First-principles data

Within r2SCAN+rVV10, tetrakis(tert-butoxo)hafnium adsorbed on clean TiN (100) facet (1.78 nm² of surface per supercell) (remark: not checked against measurements) is found to have a ΔE_ads for the molecularly adsorbed state (negative = stable) of -3.72 eV.
Dicarbonyl(cyclopentadienyl)cobalt adsorbed on a full inhibitor layer of bis(dimethylamino)dimethylsilane (bound by SiMe2(NMe2)2 + H* → SiC4H12N* + C2H7N; 2.1 per nm²) on amorphous SiO2 surface bearing 4.1 OH groups per nm² (1.45 nm² of surface per supercell) was studied in optB88-vdW//r2SCAN+rVV10 (remark: not checked against measurements; one patch of a glass that a learned potential made; the slab has a lower form), where its ΔE_ads for the molecularly adsorbed state (negative = stable) equals -0.85 eV.